DFT results

With LDA, we obtain for HfO$_2$ (Pca2₁) ((001) film at +2% biaxial strain, lowest unconstrained path found for polarization reversal in 32 formula units) (remark: not checked against measurements; the path passes a structure below both polar states; its saddle is one of uniform reversal) a switching barrier E$_b$ of 43.5 meV per formula unit.

Calculations on an α-In$_2$Se$_3$ homobilayer (both tetrahedrally coordinated sides at the outer surfaces) switching from AbBcA BaCcB to AbBcA CbAaC by interlayer sliding (at +1% biaxial strain, sites lettered from the bottom, anions in capitals) with r2SCAN+rVV10 (remark: not checked against measurements) yield a 2D elastic stiffness constant C$_{11}$ of the monolayer of 72.0 N/m and a 2D elastic stiffness constant C$_{12}$ of the monolayer of 27.3 N/m.

With HSE06, we obtain for the F$_{\mathrm{O}}$-C$_{\mathrm{Si}}$ complex in alpha-quartz silica (charge 0, spin 1/2, about C1 symmetry, nucleus: F with 1 Si at 1.58 Å, part of the defect, 2.85 Å from the atom with the most spin) a Voronoi spin population of the atom of 0.002 electrons.

With r2SCAN + Boltzmann transport with electron-phonon scattering, we obtain for phi-AgIn$_2$ (#140) (remark: this method missed its lab check on Hall coefficients for a constant mean free path) an initial slope dρ_H/dB of the ordinary Hall resistivity for B ∥ a at 295 K (negative if electron-like) of -0.600 ×10⁻¹⁰ m³/C, a low-field ordinary Hall coefficient R$_H$ at 295 K for B ∥ c of -0.924 ×10⁻¹⁰ m³/C, a low-field ordinary Hall constant at 295 K, averaged over field directions (positive if hole-like) of -0.708 ×10⁻¹⁰ m³/C and a Hall mobility μ$_H$ limited by electron-phonon scattering (T = 295 K, from orientationally averaged quantities) of 5.5 cm²/(V s).

With RPBE//rev-vdW-DF2, we obtain for CH$_3$CH$_2$OH* → CH$_2$CH$_2$OH* + H* on Ru(0001) a forward activation barrier from the adsorbed reactant of 0.87 eV and an apparent activation barrier, referenced to the gas-phase reactant of 0.84 eV.

With HSE06 on r2SCAN geometries, we obtain for an O atom (bonded to 2 In and 2 Zn; 2.79 Å from the defect) at an O vacancy (charge 0; the missing O was bonded to 4 In; nearest metals In at 1.8 Å, In at 2.2 Å, In at 2.3 Å, In at 2.5 Å and In at 3.7 Å) in amorphous In-Ga-Zn oxide (In:Ga:Zn = 5:1:3) (remark: such values missed their lab check; a learned potential made the glass) a ¹⁷O quadrupole coupling constant (C_Q) of -3.20 MHz.

Calculations on a Ga atom (bonded to 4 O; 3.54 Å from the defect) at an O vacancy holding one H (charge +1; as H on metal; the missing O was bonded to 1 In, 1 Ga and 2 Zn; nearest metals Ga at 1.9 Å, Zn at 2.1 Å, Zn at 2.5 Å, In at 2.6 Å and Ga at 3.5 Å) in amorphous InGaZnO4 (cooled at 3 K/ps) with r2SCAN (remark: not checked against measurements; a learned potential made the glass; without the cell's charged background, about 0.2 eV higher per unit of positive charge; with the core hole its sign may differ) yield an initial-state Ga 1s core-level shift (CLS) from the mean Ga binding energy in the defect-free film of -0.10 eV and a Ga 1s BE shift (initial state only, same atom, defective minus pristine) of 0.18 eV.

Calculations on an ordered monolayer of the alcohol C12H26O (R-OH → RO* + H*, R = dodecyl, H* on a surface anion) on bare monoclinic WO3(001) (3.69 molecules per nm², 2 per cell) with r2SCAN+rVV10 on rev-vdW-DF2 geometries (remark: not checked against measurements; protons moved, so the layer isn't quite the equation's product) yield a grafting energy per molecule from the vapour onto the ungrafted surface (favourable when negative) of -2.28 eV.

With PBEsol, we obtain for r-TiO$_2$ (rutile phase) ((101) film strained 50% of the way to the lattice of SnO2, space group P1, the ideal rutile cell's axes, single domain at 0 K and fixed strain) (remark: the same calculation in r2SCAN+rVV10 missed its lab check; undoped rutile TiO2 comes out much too soft) an orientationally averaged static dielectric constant of 244, a through-thickness static relative permittivity of 257, an ε$_a$(0) of 158, an ε$_b$(0) of 141 and a static k value in the c direction of 433.

With HSE06, we obtain for the point defect Ru$_{\mathrm{In}}$ in InAl$_7$N$_8$ (#8) (an ordered alloy, with the pure elements as reservoirs) (remark: a hybrid suits this metal reservoir poorly; not checked against measurements) a formation energy (charge -2, Fermi level at VBM) of 10.22 eV.

With r2SCAN+rVV10, we obtain for a surface Al atom (bonded to 5 O; 1.4 Å below the adsorbate-free surface's top heavy atom) beside intact adsorbed MoOCl4 on hydroxylated (0001) surface of α-Al$_2$O$_3$ with a bridging OH density of 15.3 nm⁻² (coverage 0.73 per nm²) (remark: a bond of the surface opens) a length of the shortest aluminum–oxygen bond of 1.78 Å and a longest Al-O bond distance of 1.91 Å.

Calculations on a Si atom (bonded to 1 F at 1.64 Å and 3 Si at 2.32 to 2.37 Å; bonded to the added F; 1.0 Å into the Si from the interface) at a Si dangling bond (backed by three Si, a centre of the Pb family) with added F (charge 0; 0.9 Å into the Si from the interface) in a stack of Si4O5N2 on Si(001) with HSE06 ΔSCF (remark: atoms' shifts narrowly missed their lab check; one small model of the interface; the frozen core made Si's shifts 12% too large in test molecules) yield a Si 2p CLS vs. the average BE inside defect-free Si of 1.03 eV.

With r2SCAN with HSE06 band edges, we obtain for the point defect B$_{\mathrm{i}}$ in zirconia (#137) (remark: a lower state may be missing) a most positive stable charge of 3 e and a lowest stable charge state of -1 e.

With r2SCAN+rVV10//PBE0-D3(BJ), we obtain for the gas-phase reaction Al(CH3CH(CH2)CH3)2(iPr-amd) → AlH(CH3CH(CH2)CH3)(iPr-amd) + CH3C(CH2)CH3 (iPr-amd: N,N'-diisopropylacetamidinate) (remark: the same calculation in ωB97M-V missed its lab check on main-group barriers) an activation enthalpy ΔH‡ at 298 K, one step of 170.0 kJ mol⁻¹.

With r2SCAN+rVV10, we obtain for the etch reaction CdF2(s) + HCl(g) → CdFCl(g) + HF(g) of CdF$_2$ bulk phase (Fm-3m) a net reaction energy per atom removed of 2.47 eV.

Calculations on the gas-phase dissociative ionization e⁻ + GeMe(OH) → GeMe⁺ + OH + 2 e⁻ with ωB97M-V//ωB97X-D3(BJ) (remark: not checked against measurements) yield a 0 K thermochemical limit for the reaction of 11.27 eV.